Simulation summary

When gallium nitride (10-10) with a TiIr overlayer is calculated with r2SCAN with HSE06 band edges (remark: this method failed its lab check), the φ_Bn is 0.59 eV and the φ_Bp is 2.56 eV.
When beryllium telluride (110) with a ruthenium overlayer is calculated with r2SCAN with HSE06 band edges (remark: this method failed a lab check: a barrier's change between two contacts on one III–V crystal; this method failed a lab check: a barrier's change between two nitrides or other such compounds on Si or Ge), the φ_Bn is 1.43 eV and the φ_Bp is 0.98 eV.
We ran r2SCAN with hybrid band edges on the amorphous Ga0.7Ba0.3O1.35/gallium nitride heterojunction (remark: a learned potential made the glass; this method failed a lab check: barrier for electrons) and found that its electron injection barrier is 0.942 eV.
We ran r2SCAN with HSE06 band edges on c-BN (001) with a LaOs2 overlayer (remark: this method failed its lab check) and found that its φ_Bn is 4.23 eV and its φ_Bp is 1.55 eV.
We ran r2SCAN+rVV10 with HSE06 band edges on P63/mmc CrSb(10-11) on P-421m BaS3(100) (remark: this method failed a lab check: a barrier's change between two metals on one substrate) and found that its φ_Bn is 0.97 eV and its φ_Bp is 1.48 eV.
When tin (100)/zirconium silicate (100) is calculated with r2SCAN+rVV10 with HSE06 band edges, the φ_Bn is 1.95 eV.
When Ru2Si on Si(111), with segregated Se is calculated with r2SCAN with HSE06 band edges (remark: this method failed its lab check), the φ_Bn is 0.42 eV and the φ_Bp is 0.70 eV.
We ran r2SCAN with HSE06 band edges on aluminum arsenide (001) with a ZrRu overlayer (remark: this method failed its lab check) and found that its φ_Bn is 0.74 eV and its φ_Bp is 1.26 eV.